Calculated properties

PBEsol run on CuBaTeO6 [P312, No. 149] finished: E_f = -1.36 eV atom⁻¹
PBEsol run on ZnNiIrBa [R3m, No. 160] finished: E_f = -0.16 eV atom⁻¹